Simulation summary

Formula, Symmetry, Case, Method, Remark, Result
(110)-oriented MnCoNi2 surface, No. 47, film thickness 7.9 Å, SevenNet-0 (machine-learned potential), not the ground state, E_surf 1.38 J m⁻²
Mg2CdZnO4, No. 99, "P atom occupying an O lattice site (next to 1 Cd, 1 Mg and 4 Zn), 1 out of 16", DFT (PBE), -, ΔE_sub 4.02 eV
(010)-oriented CuAuTe surface, No. 63, film thickness 8.9 Å, MACE-MPA-0 (machine-learned potential), -, E_surf 0.19 J m⁻²
CdZn2S2Se, F222, -, DFT (PBE), -, V/N 23.2 Å³/atom
B3N2As, Imm2, "(100) surface, 4.3 Å film", DFT (LDA), -, EA 5.71 eV
trigonal Se, No. 152, "Sb at a substitutional site, 1 out of 27", vdW-DF-C09, doubtful: it includes the strain energy of another functional's geometry, ΔE_sub -0.15 eV
willemite-II Si3N4, No. 220, "neutral N vacancy, supercell of 28 atoms, under nitrogen-rich conditions", MACE-MPA-0 (machine-learned potential), -, formation energy E_f 4.32 eV
MoSeTe, No. 186, "two-dimensional (2D) nanosheet, 1 layer thick", PBE+D3(BJ), -, mean nearest-neighbour (NN) spacing 2.596 Å; thickness between the outermost atoms 3.494 Å; a 3.387 Å
RbMgBO3, No. 194, "neutral Mg vacancy, periodic cell with 36 atoms", DFT (PBEsol), -, net magnetic moment of the simulation cell (spin only) 1.923 μB; largest local spin magnetic moment μ_spin 0.112 μB
(110)-oriented Fe2PtNi3 surface, No. 123, film thickness 5.4 Å, WC, -, density of states within about 0.2 eV of the Fermi energy 1.214 states/eV per atom; spin polarisation in the vicinity of the Fermi level -50.31 %; largest local spin magnetic moment μ_spin 3.089 μB
(0001)-oriented rhombohedral LaOF surface, -, film thickness 20.1 Å, PBEsol+D3(BJ), -, EA 1.52 eV
CrFe3, No. 225, -, PET-OMat-S (machine-learned potential), -, ΔH_mix from the Im-3m end members Cr and Fe 35.62 meV atom⁻¹